Computed values

DFT (r2SCAN) predicts that the (110) surface plane of monoclinic LiSr2Al(CN2)4 (space group C2/c) (N-terminated, with LiSrC beneath) has an outward relaxation of surface N atoms relative to the slab center of -0.07 angstrom.
DFT (r2SCAN) gives the (010) surface plane of triclinic Ba3Ge2B6O16 (space group P-1) (Ba-terminated, with O beneath) an outward relaxation of surface Ba atoms relative to the slab center of -0.37 angstrom.
DFT (r2SCAN) gives the (10-10) surface plane of trigonal GaGeO3 (space group P-31m) (GaO2-terminated, with Ge2O2 beneath) an outward relaxation of surface Ga atoms relative to the slab center of -0.20 angstrom and an outward relaxation of surface O atoms relative to the slab center of 0.06 angstrom.
DFT (r2SCAN) predicts that the (100) surface plane of monoclinic Ba2YAlO5 (space group P21/c) (O-terminated, with Ba beneath) has an outward relaxation of surface O atoms relative to the slab center of 0.36 angstrom.